Simulation summary

Within r2SCAN, palladium(IV) oxide (1 1 0) [Pnnm] (alt. termination) (remark: may be polar) is found to have a surface energy γ of 1.3 J m⁻².

The (001) surface of CsRh2As2 [I4/mmm] (another cut) was studied in PBE, where its surface energy γ equals 0.4 J m⁻².

BaNiRuP₂ (0 0 1) [P4/nmm] (spin polarisation off) was studied in r2SCAN+rVV10, where its surface energy γ equals 1.0 J m⁻².

The (001) surface of Hf2GaSb3 [P-4m2] was studied in r2SCAN, where its surface energy γ equals 0.8 J m⁻².

KCu₂S₂ (0 0 1) [I4/mmm] was studied in PBE, where its surface energy γ equals 0.3 J m⁻².

The (023) surface of WMo7N12 [C2] was studied in r2SCAN, where its surface energy γ equals 2.4 J m⁻².

Within PBE, BaCu₂ (0001) [P6/mmm] is found to have a surface energy γ of 0.7 J m⁻².

Ba₃LaBi₂ (0 0 1) [Immm] was studied in PBE, where its surface energy γ equals 0.3 J m⁻².